First-principles data

r2SCAN+rVV10 run on C20H26N4O6S2 [P-1] finished: avg. Bader vol. (C) = 9.9 Å³, avg. Bader vol. (H) = 5.6 Å³, avg. Bader vol. (O) = 17.6 Å³, avg. Bader vol. (N) = 12.6 Å³, avg. Bader vol. (S) = 17.0 Å³